Simulation summary

DFT-r2SCAN gives Ni2Pt3Ga3 (P6_3/mcm) an imaginary dielectric function ε_2 (interband only) at 3 eV of 10 and an imaginary dielectric function ε_2 (interband only) at 5 eV of 9.1.

DFT-r2SCAN predicts that Y2Pd6As3 (P-62m) has an imaginary dielectric function ε_2 (interband only) at 3 eV of 10 and an imaginary dielectric function ε_2 (interband only) at 5 eV of 5.7.

DFT-r2SCAN gives HfNb2Pd9 (I4/mmm) an imaginary dielectric function ε_2 (interband only) at 0.5 eV of 16, an imaginary dielectric function ε_2 (interband only) at 0.75 eV of 14, an imaginary dielectric function ε_2 (interband only) at 1 eV of 19, an imaginary dielectric function ε_2 (interband only) at 1.25 eV of 24, an imaginary dielectric function ε_2 (interband only) at 1.5 eV of 25 and an imaginary dielectric function ε_2 (interband only) at 2 eV of 26.

DFT-r2SCAN gives Au8Ga3 (Cmmm) an imaginary dielectric function ε_2 (interband only) at 0.5 eV of 139, an imaginary dielectric function ε_2 (interband only) at 0.75 eV of 70, an imaginary dielectric function ε_2 (interband only) at 1 eV of 34, an imaginary dielectric function ε_2 (interband only) at 1.25 eV of 23, an imaginary dielectric function ε_2 (interband only) at 1.5 eV of 17 and an imaginary dielectric function ε_2 (interband only) at 2 eV of 9.1.

DFT-r2SCAN gives SrRhCuGe2 (I-4m2) an imaginary dielectric function ε_2 (interband only) at 3 eV of 11 and an imaginary dielectric function ε_2 (interband only) at 5 eV of 6.9.

DFT-r2SCAN gives ScZr2In (I4/mmm) an imaginary dielectric function ε_2 (interband only) at 0.5 eV of 59, an imaginary dielectric function ε_2 (interband only) at 0.75 eV of 37, an imaginary dielectric function ε_2 (interband only) at 1 eV of 33, an imaginary dielectric function ε_2 (interband only) at 1.25 eV of 32, an imaginary dielectric function ε_2 (interband only) at 1.5 eV of 26 and an imaginary dielectric function ε_2 (interband only) at 2 eV of 24.

r²SCAN+rVV10 gives Sr2NiGa (R3m) an imaginary dielectric function ε_2 (interband only) at 0.5 eV of 59, an imaginary dielectric function ε_2 (interband only) at 0.75 eV of 22, an imaginary dielectric function ε_2 (interband only) at 1 eV of 19, an imaginary dielectric function ε_2 (interband only) at 1.25 eV of 20, an imaginary dielectric function ε_2 (interband only) at 1.5 eV of 13 and an imaginary dielectric function ε_2 (interband only) at 2 eV of 7.8.

r²SCAN+rVV10 gives AuIrTe4 (P2/m) an imaginary dielectric function ε_2 (interband only) at 0.5 eV of 4.4, an imaginary dielectric function ε_2 (interband only) at 0.75 eV of 12, an imaginary dielectric function ε_2 (interband only) at 1 eV of 21, an imaginary dielectric function ε_2 (interband only) at 1.25 eV of 26, an imaginary dielectric function ε_2 (interband only) at 1.5 eV of 25 and an imaginary dielectric function ε_2 (interband only) at 2 eV of 24.

DFT-r2SCAN gives Sr2Pt3Au4 (Fmmm) an imaginary dielectric function ε_2 (interband only) at 0.5 eV of 21, an imaginary dielectric function ε_2 (interband only) at 0.75 eV of 40, an imaginary dielectric function ε_2 (interband only) at 1 eV of 34, an imaginary dielectric function ε_2 (interband only) at 1.25 eV of 31, an imaginary dielectric function ε_2 (interband only) at 1.5 eV of 24 and an imaginary dielectric function ε_2 (interband only) at 2 eV of 21.

r²SCAN+rVV10 gives Sn6AsSe3S2 (C2/m) an imaginary dielectric function ε_2 (interband only) at 0.5 eV of 19, an imaginary dielectric function ε_2 (interband only) at 0.75 eV of 7.7, an imaginary dielectric function ε_2 (interband only) at 1 eV of 9.0, an imaginary dielectric function ε_2 (interband only) at 1.25 eV of 16, an imaginary dielectric function ε_2 (interband only) at 1.5 eV of 24 and an imaginary dielectric function ε_2 (interband only) at 2 eV of 36.

DFT-r2SCAN gives FeZn (Pmma) an imaginary dielectric function ε_2 (interband only) at 3 eV of 15 and an imaginary dielectric function ε_2 (interband only) at 5 eV of 9.5.

DFT-r2SCAN gives Ca2AgZn4Si3 (P-4m2) an imaginary dielectric function ε_2 (interband only) at 3 eV of 21 and an imaginary dielectric function ε_2 (interband only) at 5 eV of 7.1.

DFT-r2SCAN gives CaHf2N3 (Immm) an imaginary dielectric function ε_2 (interband only) at 0.5 eV of 4.7, an imaginary dielectric function ε_2 (interband only) at 0.75 eV of 6.4, an imaginary dielectric function ε_2 (interband only) at 1 eV of 6.1, an imaginary dielectric function ε_2 (interband only) at 1.25 eV of 6.0, an imaginary dielectric function ε_2 (interband only) at 1.5 eV of 6.6 and an imaginary dielectric function ε_2 (interband only) at 2 eV of 4.2.

DFT-r2SCAN gives Sc4Pd5Au (C2/m) an imaginary dielectric function ε_2 (interband only) at 0.5 eV of 82, an imaginary dielectric function ε_2 (interband only) at 0.75 eV of 44, an imaginary dielectric function ε_2 (interband only) at 1 eV of 31, an imaginary dielectric function ε_2 (interband only) at 1.25 eV of 22, an imaginary dielectric function ε_2 (interband only) at 1.5 eV of 15 and an imaginary dielectric function ε_2 (interband only) at 2 eV of 11.

DFT-r2SCAN predicts that CaTa4N6 (Cmcm) has an imaginary dielectric function ε_2 (interband only) at 0.5 eV of 22, an imaginary dielectric function ε_2 (interband only) at 0.75 eV of 24, an imaginary dielectric function ε_2 (interband only) at 1 eV of 13, an imaginary dielectric function ε_2 (interband only) at 1.25 eV of 12, an imaginary dielectric function ε_2 (interband only) at 1.5 eV of 20 and an imaginary dielectric function ε_2 (interband only) at 2 eV of 21.

DFT-r2SCAN predicts that Cu3AsSe4 (P-43m) has an imaginary dielectric function ε_2 (interband only) at 3 eV of 7.5 and an imaginary dielectric function ε_2 (interband only) at 5 eV of 6.9.

DFT-r2SCAN gives AuGe (P6_3/mmc) an imaginary dielectric function ε_2 (interband only) at 3 eV of 9.6 and an imaginary dielectric function ε_2 (interband only) at 5 eV of 4.5.

DFT-r2SCAN predicts that BaAu2Sn2 (I4/mmm) has an imaginary dielectric function ε_2 (interband only) at 0.5 eV of 37, an imaginary dielectric function ε_2 (interband only) at 0.75 eV of 21, an imaginary dielectric function ε_2 (interband only) at 1 eV of 11, an imaginary dielectric function ε_2 (interband only) at 1.25 eV of 8.4, an imaginary dielectric function ε_2 (interband only) at 1.5 eV of 14 and an imaginary dielectric function ε_2 (interband only) at 2 eV of 20.

DFT-r2SCAN predicts that Ag5SF2 (Cm) has an imaginary dielectric function ε_2 (interband only) at 0.5 eV of 3.7, an imaginary dielectric function ε_2 (interband only) at 0.75 eV of 1.2, an imaginary dielectric function ε_2 (interband only) at 1 eV of 1.2, an imaginary dielectric function ε_2 (interband only) at 1.25 eV of 2.7, an imaginary dielectric function ε_2 (interband only) at 1.5 eV of 6.5 and an imaginary dielectric function ε_2 (interband only) at 2 eV of 9.2.

DFT-r2SCAN predicts that Mn2Fe7 (P-3m1) has an imaginary dielectric function ε_2 (interband only) at 0.5 eV of 74, an imaginary dielectric function ε_2 (interband only) at 0.75 eV of 31, an imaginary dielectric function ε_2 (interband only) at 1 eV of 18, an imaginary dielectric function ε_2 (interband only) at 1.25 eV of 14, an imaginary dielectric function ε_2 (interband only) at 1.5 eV of 13 and an imaginary dielectric function ε_2 (interband only) at 2 eV of 13.

DFT-r2SCAN predicts that ZrTaNb (Imma) has an imaginary dielectric function ε_2 (interband only) at 0.5 eV of 106, an imaginary dielectric function ε_2 (interband only) at 0.75 eV of 44, an imaginary dielectric function ε_2 (interband only) at 1 eV of 37, an imaginary dielectric function ε_2 (interband only) at 1.25 eV of 34, an imaginary dielectric function ε_2 (interband only) at 1.5 eV of 29 and an imaginary dielectric function ε_2 (interband only) at 2 eV of 30.

DFT-r2SCAN gives Nb14RhPd (Cmmm) an imaginary dielectric function ε_2 (interband only) at 0.5 eV of 151, an imaginary dielectric function ε_2 (interband only) at 0.75 eV of 92, an imaginary dielectric function ε_2 (interband only) at 1 eV of 60, an imaginary dielectric function ε_2 (interband only) at 1.25 eV of 45, an imaginary dielectric function ε_2 (interband only) at 1.5 eV of 34 and an imaginary dielectric function ε_2 (interband only) at 2 eV of 26.

DFT-r2SCAN predicts that La3Ga3Ge2 (Cmcm) has an imaginary dielectric function ε_2 (interband only) at 3 eV of 16 and an imaginary dielectric function ε_2 (interband only) at 5 eV of 8.1.

r²SCAN+rVV10 gives Sc4AsTe4 (C2/m) an imaginary dielectric function ε_2 (interband only) at 0.5 eV of 1.3, an imaginary dielectric function ε_2 (interband only) at 0.75 eV of 3.9, an imaginary dielectric function ε_2 (interband only) at 1 eV of 2.5, an imaginary dielectric function ε_2 (interband only) at 1.25 eV of 3.3, an imaginary dielectric function ε_2 (interband only) at 1.5 eV of 6.3 and an imaginary dielectric function ε_2 (interband only) at 2 eV of 10.